DFT results

* ordered GaSbTe₂.₅Se₀.₅ in #1: r2SCAN calculated bandgap 1.05 eV
* ordered Mg₀.₂₅Cd₀.₂₅Hg₀.₅Se in #2, ε_biax = +2.4% in the (010) plane, all other strains zero: HSE06 calculated bandgap 2.12 eV
* TiSiC₂ in #186, uniaxial [11-20] strain of +1.5%: GW (G0W0@PBE) calculated bandgap 1.62 eV
* Ag₄Cu₅Al₃ in #156: LDA calculated bandgap 0.00 eV
* BaLuCuS₂Te in #63: r2SCAN calculated bandgap 0.73 eV
* Ca₂RuAuO₆ in #146: HLE16 calculated bandgap 0.30 eV
* Zr₃AlP in #63: optB86b-vdW calculated bandgap 0.00 eV
* C₇H₃ClN₂O₂ in #2: rVV10 calculated bandgap 2.46 eV
* ordered AlP₀.₅As₀.₅ in #166, with the lattice vectors of Ga₂PAs: HSE06 calculated bandgap 0.83 eV
* BaLaRu2O6 in P4/mmm, on the lattice of BaLaFe2O6: PBEsol calculated bandgap 0.00 eV
* B2SbAs in Cm: PBEsol0 calculated bandgap 1.91 eV
* Zn6SSeTe4 in P3m1: HSE06 calculated bandgap 1.48 eV
* Al₄CO₄ in #36: r2SCANh calculated bandgap 5.06 eV
* C₁₄H₁₀Br₂ in #14, pressurized to 1.5 GPa: r2SCAN calculated bandgap 3.65 eV
* Fe₃Ir₈ in #12, shear strain of +3.38% between the [001] and [010] directions: LDA calculated bandgap 0.00 eV
* BaCaBiBr in #166, with the lattice vectors of BaCaSbBr: DD-r2SCANH calculated bandgap 2.96 eV
* Ti₂V₃Fe in #166: HSE06 calculated bandgap 0.00 eV
* NbCu₂CoAl₂ in #51, with the lattice vectors of NbRu₂CoAl₂: HSE06 calculated bandgap 0.00 eV
* Ag₃CrH₆ in #12: HSEsol calculated bandgap 0.90 eV
* Sr₂Cu₂O₅ in #55, uniaxial [100] strain of -2.4%: HSEsol (remark: doubtful) calculated bandgap 0.40 eV
* HfSn2S2Se4 in Cm, +2.4% uniaxial strain along [010]: HSE06+D3 calculated bandgap 1.29 eV
* CsInCdCl6 in P312: DD-PBE0 calculated bandgap 6.78 eV
* SbCl₅ in #14, pressurized to 4 GPa: rVV10 (remark: doubtful: the k-points may have missed a band edge, or a crossing of bands) calculated bandgap 1.28 eV
* Au₂CdGeS₄ in #31: TASK calculated bandgap 2.03 eV
* Pb₄Sn₃S₇ in #160: HSE06 calculated bandgap 0.28 eV
* Ba₃FeTa₂O₉ in #164, ε_biax = +3% in the (0001) plane, all other strains zero: PBEsol+DMFT calculated bandgap 1.91 eV
* BaSrScNbO₆ in #146: GW (G0W0@r2SCAN) calculated bandgap 4.65 eV
* Zn3Mn3Se2Te4 in P3m1: vdW-DF calculated bandgap 0.00 eV
* Nb₂ZrSe₄Te₂ in #164: r2SCAN+D3(BJ) calculated bandgap 0.00 eV
* Ta₂O₅ in #65, shear strain of +5.4% between the [001] and [100] directions: DSH calculated bandgap 4.64 eV [experiment: unstrained Ta2O5 (phase not stated): band gap = 4.0 eV]
* Pt₈Li in #139, with the lattice vectors of Pt₈Cu: HSE06 calculated bandgap 0.00 eV
* YCo₂Si₂ in #139, pressurized to 10 GPa: PBEsol calculated bandgap 0.00 eV